With hybrid DFT (HSE06), we obtain for monoclinic OsPS (space group No. 14) a calculated minimum direct band gap of 2.08 eV and a calculated band-gap energy (incl. SOC) of 1.57 eV.
With hybrid DFT (HSE06), we obtain for B1 AgF a calculated minimum direct band gap of 3.05 eV. Experiment gives it a smallest direct gap of 4.63 eV (single crystal, direct transition at zone centre).
Calculations on ScOBr (space group Pnma) with hybrid DFT (HSE06) yield a calculated minimum direct band gap of 4.75 eV and a calculated band-gap energy (incl. SOC) of 4.73 eV.
With hybrid DFT (HSE06), we obtain for Mg3CdZn2Te6 (space group Cm) a calculated minimum direct band gap of 2.28 eV and a calculated band-gap energy (incl. SOC) of 2.00 eV.